First-principles data

Calculations on v_In^{×} (site 2 of 2) in rhombohedral ordered In0.6Al0.4N [#166] (40-atom simulation cell) with r2SCAN meta-GGA yield an average outward breathing displacement of the defect's nearest neighbours of 0.099 Å and a maximum change in position of a host atom of 0.137 Å.
With HSE06 hybrid DFT, we obtain for Sb_Cu^{×} in cubic palladium copper antimonide (PdCu4Sb) [#216] (24-atom supercell, elemental reference states) (remark: doubtful: it includes the strain energy of another functional's geometry) a formation energy of 0.19 eV.